Calculated properties

crystal, symmetry, case, functional, remark, result
bixbyite In2O3, Ia-3, "Ga on In's site next to Mo on In's site, charge +3, on the In site with 6 O at 2.13 to 2.23 Å", r²SCAN, "such values missed their lab check, which had only other elements", "initial-state shift in In 3d core-electron binding energy (ΔCEBE) from its perfect-crystal value, for a single atom 3.8 Å from the defect center 0.86 eV; initial-state shift in In 3d core-electron binding energy (ΔCEBE) from its perfect-crystal value, for a single atom 4.6 Å from the defect center 0.80 eV; initial-state shift in In 3d core-electron binding energy (ΔCEBE) from its perfect-crystal value, for a single atom 4.8 Å from the defect center 0.79 eV"
"rupture of the Si-C bond between SiF3 and CH=CH2 by HF2⁻ in water (a cluster model of low-k, pristine or post-plasma)", -, "extra explicit waters: 3, etchant: 1 M, mechanism: associative", PBE0-D3(BJ)/SMD//B3LYP-D4, "this method missed its lab check; no saddle was found, so a constrained structure stands in for it", "ΔG‡(TS1) vs. separated reactants (Si–F formation, 25 °C) 33.1 kJ/mol"
clean (110) surface of tungsten, -, "band of the symmetric W-O stretch of O bonded to three W (one mode per cell) at the reacting site after the step MoO2Cl2 → MoOCl2* + O*, slab model with a cell area of 1.1 nm²", rev-vdW-DF2, such values missed their lab check in r2SCAN+rVV10; the product may have lower forms, wave number (harmonic) 548 cm-1
"hydroxylated monoclinic HfO2(-111), with 2.3 terminal OH and 2.3 bridging OH per nm²", -, "band of the twist of CH2 bonded to two C (mixed with the twist of CH2 bonded to C and Si; one mode per cell) at the reacting site after the step O-H* + Si(nPr)Cl3 → O-Si(nPr)Cl2* + HCl, 1.3 nm² cell", r2SCAN+rVV10, the product may have lower forms, assigned motion's contribution to the vibrational band 63 %
tantalum diboride (TaB2), P6/mmm, "vacancy-mediated zinc diffusion, Ta-site substitutional–vacancy pair, vacancy also on the Ta site", optB86b-vdW on r2SCAN geometries, the same calculation in r2SCAN missed its lab check; an upper bound, activation energy of diffusion at a fixed vacancy concentration 5.18 eV
α-cristobalite SiO2(101) with 4.9 single silanols per nm², -, "gain peak (mostly the C-O stretch of CO bonded to Ru; the lower in wavenumber of 2 such) in the infrared difference spectrum (after less before, reacting groups only, field normal to the surface, 20 cm-1 line width) of the step Ru(chd)(CO)3 → Ru(chd)(CO)2* + CO (chd = 1,3-cyclohexadiene), 1.6 nm² cell", r2SCAN+rVV10, not checked against measurements; the product may have lower forms, infrared intensity per cell of a single line as high as the gain peak 7.7 km/mol
titanium diffusion along the (001) Σ5 twist boundary in fcc Rh, -, -, RPBE, the same calculation in r2SCAN missed its lab check, "activation energy Q for diffusion parallel to [310], incl. any defect formation 1.77 eV; activation energy Q for diffusion parallel to [-130], incl. any defect formation 1.79 eV"
reaction Ru(dmpd)2* + H* → Ru(dmpd)* + Hdmpd* on Ru(0001) precovered with 10.1 H per nm², -, "1.59 nm² cell, Hdmpd: 2,4-dimethyl-1,3-pentadiene, dmpd: 2,4-dimethylpentadienyl", harmonic transition-state theory on optB88-vdW//rev-vdW-DF2, "the same calculation in rev-vdW-DF2 missed its lab check on clean surfaces' barriers; the barrier may be far too high, as the path may not begin at the reactant's lowest pose; the layer rearranges into a higher form than its reference, and a lower one may exist; the search may have missed a lower arrangement of the layer; the path may rise further; a lower path may have been missed; only an estimate, as no saddle converged; may be too fast, as any rise to the separated fragments isn't counted", "lg(kf/s⁻¹) at 200 °C, site-normalised, unit coverages -1.1; lg(kf/s⁻¹) at 300 °C, site-normalised, unit coverages 1.2; lg(kf/s⁻¹) at 400 °C, site-normalised, unit coverages 2.8"